With DFT-PBEsol, we obtain for Sc3InGa2N6 in C2/m an average electronic part of the relative permittivity of 9.072 and a n_avg (long-wavelength limit, mean over directions) of 3.012.
Calculations on Ge2N2O in Imm2 with DFT-PBE yield an average electronic part of the relative permittivity of 4.191 and a n_avg (long-wavelength limit, mean over directions) of 2.047. Experiment gives Ge2N2O (phase not stated) a refractive index of 1.8 (film, GeO2 layer nitrided by long ammonia anneal).
Calculations on MgZn3F8 in Immm with DFT-PBEsol yield an average electronic part of the relative permittivity of 2.410 and a n_avg (long-wavelength limit, mean over directions) of 1.552.
Calculations on K4Br3Cl in Im-3m with DFT-PBEsol yield an average electronic part of the relative permittivity of 2.909, a n_avg (long-wavelength limit, mean over directions) of 1.706 and a signed birefringence (n_ε − n_ω) of 0.000.